r2SCAN+U gives Mo₂FeMgO₈ (P2, monoclinic) a computed band gap Eg of 1.22 eV.
r2SCAN+U gives Ti2RuO5 (Cc) a computed band gap Eg of 1.34 eV.